DFT results

## CaScAsF2 in P6_3mc, no. 186, (11-20) surface plane
DFT (r2SCAN) results
E_surf: 0.72 J/m2

## Be6GeO8 in P-42m, no. 111
hybrid DFT (HSE06) results
computed lowest direct bandgap: 6.87 eV

## SrB2C8 in Pnna, no. 52, temperature: 300
Boltzmann equation in PET-MAD, on a structure that the potential relaxed and DFT didn't results
MLIP-based BTE lattice thermal conductivity along c at room temperature: 58.35 W/mK

## Al2SiO5 in C2/c, no. 15
DFT (r2SCAN) results
r2SCAN-calculated ε_inf: 2.95